| formula | space group | theory | result |
|---|---|---|---|
| Sn6AgCu | R-3 | HSE06 | calculated bandgap 0.00 eV |
| CuPd3Mg4 | Cmmm | HSE12s | density of states within about 0.4 eV of the Fermi energy 0.295 states/eV per atom |